r2SCAN meta-GGA predicts that hexagonal Sr4O3 (strontium oxide) (P63/mmc) has a mass density of 4.45 g cm⁻³, a ΔE vs. competing phases of 158 meV atom⁻¹, an energy of cohesion of 4.64 eV atom⁻¹ and a density of states at the Fermi energy of 0.28 per eV per atom. r2SCAN meta-GGA gives trigonal intermetallic HfNbCu2 (P3m1) a mass density of 10.58 g cm⁻³, a ΔE vs. competing phases of 108 meV atom⁻¹, an energy of cohesion of 5.17 eV atom⁻¹ and a density of states at the Fermi energy of 0.62 per eV per atom. r2SCAN meta-GGA predicts that orthorhombic intermetallic Ti4Mo (Fmmm) has a mass density of 5.62 g cm⁻³, an energy of cohesion of 4.84 eV atom⁻¹ and a density of states at the Fermi energy of 1.205 per eV per atom. r2SCAN meta-GGA gives AgHf2O3(BO3) (P321) a mass density of 8.05 g cm⁻³, a ΔE vs. competing phases of 233 meV atom⁻¹ and an energy of cohesion of 6.61 eV atom⁻¹. r2SCAN+rVV10 gives orthorhombic Ni2SbP (Pmmn) a mass density of 7.71 g cm⁻³, a ΔE vs. competing phases of 61 meV atom⁻¹, an energy of cohesion of 4.38 eV atom⁻¹ and a density of states at the Fermi energy of 0.44 per eV per atom. r2SCAN meta-GGA gives tetragonal intermetallic FeRhAl2 (P4/mmm) (spin-unpolarized) a mass density of 7.17 g cm⁻³, an energy of cohesion of 4.97 eV atom⁻¹ and a density of states at the Fermi energy of 0.643 per eV per atom. r2SCAN+U gives monoclinic yttrium nickelate perovskite a mass density of 6.13 g cm⁻³ and a ΔE vs. competing phases of -18 meV atom⁻¹. r2SCAN meta-GGA predicts that triclinic AgInO(AsO4) (P-1) has a mass density of 5.90 g cm⁻³, a ΔE vs. competing phases of 56 meV atom⁻¹ and an energy of cohesion of 3.99 eV atom⁻¹. r2SCAN meta-GGA gives monoclinic AgAlF5 (silver aluminum fluoride) (C2/c) a mass density of 4.35 g cm⁻³, a ΔE vs. competing phases of 44 meV atom⁻¹ and an energy of cohesion of 4.27 eV atom⁻¹. r2SCAN+U gives monoclinic CoFe3V2O10 (cobalt iron vanadium oxide) (P21/c) a mass density of 4.14 g cm⁻³ and a ΔE vs. competing phases of 35 meV atom⁻¹. r2SCAN+rVV10 predicts that monoclinic Ga2O2(SeO3) (C2/m) has a mass density of 5.23 g cm⁻³, a ΔE vs. competing phases of 33 meV atom⁻¹ and an energy of cohesion of 4.48 eV atom⁻¹. Experimentally, FeMoO4 (β (MnMoO4 type, monoclinic), C2/m) has a density of 4.368 g/cm³ (X-ray density). r2SCAN+U gives FeMoO4 (P21212) a mass density of 5.53 g cm⁻³, a ΔE vs. competing phases of 35 meV atom⁻¹ and a density of states at the Fermi energy of 0.02 per eV per atom.